DFT results

According to optB88-vdW//rev-vdW-DF2, RhF6(ads) on Rh(111) (remark: the same calculation in rev-vdW-DF2 missed its lab check on binding energies) has a harmonic Gibbs free energy of adsorption at 10 Pa and 200 °C of -3.11 eV, a harmonic Gibbs free energy of adsorption at 10 Pa and 300 °C of -2.87 eV and a harmonic Gibbs free energy of adsorption at 10 Pa and 400 °C of -2.63 eV.

At the optB88-vdW//rev-vdW-DF2 level, SiH2Cl2(ads) on W(110) (remark: the same calculation in rev-vdW-DF2 missed its lab check on binding energies; some starts fell apart, so it may be short-lived) shows a harmonic Gibbs free energy of adsorption at 10 Pa and 200 °C of -1.31 eV, a harmonic Gibbs free energy of adsorption at 10 Pa and 300 °C of -1.05 eV and a harmonic Gibbs free energy of adsorption at 10 Pa and 400 °C of -0.79 eV.